crystal & symmetry & system & method & remark & lowest E$_{f}$ (antisite pair) [eV] \\
\hline
FeNi8 & C2/m & elements: metals & r²SCAN & - & 0.08 \\
B20 manganese monogermanide & - & - & r²SCAN & - & 1.63 \\
MnFe14Co & Cmmm & - & r²SCAN & - & -0.18 \\
LiMgPtAl intermetallic & #129 & elements: metals & r²SCAN & - & 0.17 \\
FeTiTaO6 & P42nm & - & r²SCAN & - & 0.06 \\
Hf$_{3}$Zn$_{3}$N (hafnium zinc nitride) & #227 & - & r²SCAN & - & 3.14 \\
RhPt$_{3}$ intermetallic & #139 & - & r²SCAN & - & 0.03 \\
LiBaAs & P-6m2 & - & r2SCAN+rVV10 & another defect is cheaper & 2.92 \\
hexagonal Mg2Ni & P6222 & - & r²SCAN & - & 1.48 \\
Na$_{2}$ZnSnS$_{4}$ (sodium zinc tin sulfide) & #31 & - & HSE06 & - & 0.76 \\
BaAu$_{2}$SnSe$_{4}$ (barium gold tin selenide) & #23 & - & HSE06 & - & 1.28 \\
normal spinel magnesium orthostannate & - & - & r²SCAN & - & 1.59 \\
Hf$_{4}$NiGe$_{4}$ (hafnium nickel germanide) & #12 & elements: metals & r²SCAN & - & 1.46 \\
GaHf$_{6}$N$_{3}$ (gallium hafnium nitride) & #11 & - & r²SCAN & - & 3.55 \\
ZnInAlS$_{4}$ (zinc indium aluminum sulfide) & #11 & elements: metals & r2SCAN+rVV10 & - & 0.03 \\
In$_{3}$SbSe$_{2}$ & #139 & - & r2SCAN+rVV10 & - & 0.94 \\
ZrNiGe (zirconium nickel germanide) & #62 & - & r²SCAN & - & 2.53 \\
TaNiTe$_{2}$ (tantalum nickel telluride) & #53 & - & r2SCAN+rVV10 & another defect is cheaper & 2.23 \\
Cs$_{2}$PdAs$_{2}$ (cesium palladium arsenide) & #63 & - & r²SCAN & another defect is cheaper & 2.78 \\
NdCo2B2 & I4/mmm & - & r²SCAN & - & 3.74 \\
CuAl2-type NiTa$_{2}$ & - & - & r²SCAN & - & 2.65 \\
PuNi3-type Ni$_{3}$Pr & - & - & r²SCAN & - & 2.02 \\
Ba2Ca3Al5Si5 & P-6m2 & - & r²SCAN & - & 0.47 \\
Fe4Zn & I4/m & elements: metals & r²SCAN & - & -0.19 \\
ZrVFe intermetallic & #38 & - & r²SCAN & - & -0.14 \\
HfCoAl2 & Cmcm & - & r²SCAN & - & 1.60 \\
spinel Sc$_{2}$CdS$_{4}$ & - & - & r²SCAN & - & 1.32 \\
Ba$_{2}$Cu$_{2}$S$_{3}$ (barium copper sulfide) & #12 & - & HSE06 & - & 2.25 \\
DyNiGa$_{2}$ intermetallic & #63 & - & r²SCAN & - & 1.13 \\
Mn$_{2}$Pd$_{7}$Sn$_{3}$ intermetallic & #164 & elements: metals & r²SCAN & - & 0.00 \\
Ca2Pd2Bi & Immm & - & r2SCAN+rVV10 & - & 0.90 \\
CdAlSbTe & Pmn21 & elements: metals & r²SCAN & - & 0.55 \\